According to RPBE + dilute-defect thermodynamics, La on Si's site paired with interstitial Si in LaSi2 (space group I41/amd) (lowest such form found) (remark: not checked against measurements) has an effective (Arrhenius) formation energy at 300 °C (stoichiometric crystal) of 6.60 eV, an effective (Arrhenius) formation energy at 300 °C (0.2 at.% excess La) of 5.16 eV and an effective (Arrhenius) formation energy at 300 °C (0.2 at.% excess Si) of 7.37 eV.

At the RPBE + transition-state theory with r2SCAN vibrations level, Ti5Si3 (space group P63/mcm) (0.2 at.% excess Ti) (remark: the same calculation in r2SCAN missed its lab check on diffusion in compounds; a lower path may exist) shows a Arrhenius activation energy at 300 °C of the net-transport (not tracer) diffusivity of Si (along c) of 3.00 eV, a log10 of the net-transport (not tracer) diffusivity of Si in cm²/s at 100 °C (along c) of -43.6, a log10 of the net-transport (not tracer) diffusivity of Si in cm²/s at 300 °C (along c) of -29.6 and a log10 of the net-transport (not tracer) diffusivity of Si in cm²/s at 400 °C (along c) of -25.7.

According to LC-ωPBE-D3(BJ)/SMD//B3LYP-D4, aqueous W-O scission with H2SO4 as the etching species (WO2(OH)-OWO2OH cluster for WO3) (extra explicit H2O: 3, etchant: 1 mol/L, preassociated, pathway: metal binds incoming ligand first) (remark: this method missed its lab check; the change with temperature is unreliable; a lower path may exist; the metal has fewer neighbors than in many solids, so may react far more easily than its film; the metal may hold too few waters; ωB97M-V's barriers on metals are below measured ones; forms with a further bridge, which can be much lower, were left out) has a log10 of the Eyring rate per bond in s⁻¹ (80 °C, 1 mol/L of preassociated etchant) of 5.6 and a log10 of the Eyring rate per bond in s⁻¹ (160 °C, 1 mol/L of preassociated etchant) of 7.0.

At the r2SCAN with semicore states level, an O atom (bonded to 3 In at 2.12 to 2.19 Å) in underdense amorphous InGaZnO4 of density 4.75 g/cm³ (pristine, quenched model 1) (remark: such values missed their lab check; a learned potential made the glass) shows a quadrupole coupling C_Q of ¹⁷O of 5.13 MHz.

At the a mean-field microkinetic model on r2SCAN+rVV10//rev-vdW-DF2 (worse than guessing on published processes) level, thermal ALD of RuSi on Ru/Si-terminated CsCl-type RuSi(110) from Ru(Me-amd)2(CO)2, then SiH4 (doses: 10 Pa for 2 s then 100 Pa for 10 s, with 5 s purges, Me-amd: N,N'-dimethylacetamidinate) (remark: this model missed its lab check; growth from the precursor alone may be false; the model has no sink for the precursor's carbon, so any that stays limits growth; no growth of RuSi, with solid Si3N4 favoured; that may be false, as this functional puts deposition too far uphill) shows a net Ru growth per cycle (200 °C) of 0.00 atoms/nm² and a net Si growth per cycle (200 °C) of 0.00 atoms/nm².

According to optB86b-vdW, an antiparallel bilayer of SnSe2 in AbC AcB stacking (at -4% biaxial strain, sites lettered from the bottom, anions in capitals) (remark: not checked against measurements) has a computed band gap of 0.33 eV.

At the DD-PBE0 on HSE06 geometries level, a F-on-As substitution in GaAs (charge +1, spin 1/2, about Cs symmetry, nucleus: Ga with 3 As at 2.40 to 2.42 Å, 4.21 Å from the atom with the most spin) (remark: this charge is never the stable one; the isotropic part lacks core polarization) shows an isotropic ⁶⁹Ga hyperfine coupling a of 38.7 MHz and an axial ⁶⁹Ga hyperfine coupling b (A∥ = a + 2b) of 18.2 MHz.

According to r²SCAN, a Zn atom (bonded to 5 O; 3.95 Å from the defect) at an O vacancy (charge +2; the missing O was bonded to 4 In; nearest metals In at 2.4 Å, In at 2.6 Å, In at 2.6 Å, In at 2.7 Å and Ga at 3.8 Å) in amorphous InGaZnO_x (In/Ga/Zn molar ratio 3/2/1) (remark: such values missed their lab check; a learned potential made the glass) has a quadrupole coupling C_Q of ⁶⁷Zn of 18.7 MHz and a field-gradient asymmetry η of 0.47.

According to transition-state theory with Eckart tunneling on r2SCAN-D4//ωB97X-D3(BJ), the addition reaction MoO2F2 + SiH4 → Mo(SiH3O)(OH)F2 in the gas phase (remark: not checked against measurements; needs a change of spin, so may be far slower; may be far slower at low pressure; a path in another spin may be far faster) has a log10 of the rate constant in cm³ molecule⁻¹ s⁻¹ (100 °C, singlet path, high-pressure limit) of -33.9, a log10 of the rate constant in cm³ molecule⁻¹ s⁻¹ (200 °C, singlet path, high-pressure limit) of -29.7, a log10 of the rate constant in cm³ molecule⁻¹ s⁻¹ (300 °C, singlet path, high-pressure limit) of -26.8 and a log10 of the rate constant in cm³ molecule⁻¹ s⁻¹ (400 °C, singlet path, high-pressure limit) of -24.8.

At the HSE06 level, defect complex of an oxygen vacancy and an added fluorine atom near the a-HfO2/a-InGaZnO4 heterointerface (5.7 Å into the a-HfO2 from interface 1) (remark: one site in one model; a lower structure may be missing; not checked against measurements) shows a binding energy (positive if bound) relative to a free F atom (Fermi level at the VBM of amorphous InGaZnO4) of 2.07 eV, a binding energy (positive if bound) relative to a free F atom (Fermi level at mid-gap of amorphous InGaZnO4) of 3.38 eV and a binding energy (positive if bound) relative to a free F atom (Fermi level at the CBM of amorphous InGaZnO4) of 4.69 eV.

At the PBEsol ΔSCF on r2SCAN+rVV10 geometries level, a C atom (in C4H12NSi; bonded to 3 H and Si; one of 2 alike) of the adsorbed product of the step O-H* + SiMe2(NMe2)2 → O-SiMe2(NMe2)* + HNMe2 on α-cristobalite SiO2(101) slab with single (Q3) silanols at a coverage of 4.9 nm⁻² (adsorbate coverage of 0.61 per nm²) (remark: its lab check passed, but had no case like this; the product may have lower forms) shows a core-level C 1s binding energy (from the vacuum level of the adsorbate-free surface, calibrated to one measured line) of 290.09 eV.

According to r2SCAN+rVV10, the reaction Si-O + H2O → Si-OH + H-O of one molecule with one Si-O bond in amorphous Si2N2O (mean over 3 typical bonds) (remark: barely checked against measurements; a learned potential made the glass; probably about 0.2 eV too low, to judge by coupled cluster on molecules; at some sites the attacked bond doesn't fully break) has a transition-state energy (relative to the free gas and the empty glass) of 2.22 eV.